ZnBe₃Fe₂ in P6₃/mmc by PBE => magnetic moment per atom 0.7 Bohr magnetons per atom
C₄N₄S₄ in C2/m by HSE06+D3 => magnetic moment per atom 0.0 Bohr magnetons per atom
Mo₂NiO₆ in Pbcn by HSE06 => magnetic moment per atom 0.0 Bohr magnetons per atom
FeMnO₂ in I4̄2d by r2SCAN+U => magnetic moment per atom 0.2 Bohr magnetons per atom
CsRhPb4 in I4/mcm by r²SCAN => magnetic moment per atom 0.0 Bohr magnetons per atom
PbGeF4 in P4/nmm by r2SCAN+rVV10 => magnetic moment per atom 0.0 Bohr magnetons per atom
Pt₅LaGe in R3̄m by r²SCAN => magnetic moment per atom 0.0 Bohr magnetons per atom
UNaO₃ in Im3̄ by r²SCAN => magnetic moment per atom 0.0 Bohr magnetons per atom
Rh₂Te in I4/mmm by PBE => magnetic moment per atom 0.0 Bohr magnetons per atom
Fe(OH)F in P-3m1 by r2SCAN+rVV10 => magnetic moment per atom 1.0 Bohr magnetons per atom
V3Os5Si in P-6 by r²SCAN => magnetic moment per atom 0.1 Bohr magnetons per atom
ReK₂I₆ in P4/mnc by r2SCAN+rVV10 => magnetic moment per atom 0.0 Bohr magnetons per atom
FeRbN in P4/nmm by r2SCAN+rVV10 => magnetic moment per atom 0.0 Bohr magnetons per atom
FeYBaO₄ in Pnma by r2SCAN+U (remark: the magnetic order is undecided) => magnetic moment per atom 0.0 Bohr magnetons per atom
MnBeF₄ in I4₁/a by r²SCAN => magnetic moment per atom 0.0 Bohr magnetons per atom
TaTiN₃ in Pnma by r²SCAN => magnetic moment per atom 0.0 Bohr magnetons per atom